Calculated properties

With HSE06@PBE, we obtain for AgAlSeS (space group I212121) (m/n superlattice, m = 1, n = 1) a calculated band gap of 2.67 eV.